First-principles data

a-InGaZnO$_4$ obtained at a quenching rate of 270 K ps⁻¹, O atom (bonded to 2 In and 1 Ga; 3.26 Å from the defect) at interstitial H (charge -1; as a hydroxyl; nearest metals Zn at 2.5 Å, In at 2.7 Å, Ga at 2.9 Å, In at 3.0 Å and In at 3.0 Å); HSE06 on r2SCAN geometries (remark: such values missed their lab check; a learned potential made the glass; it may ionize in a larger cell; metals trap two of the electrons, and in HSE06 such forms are almost never as stable as charge +1); quadrupole coupling C_Q of ¹⁷O: 4.22 MHz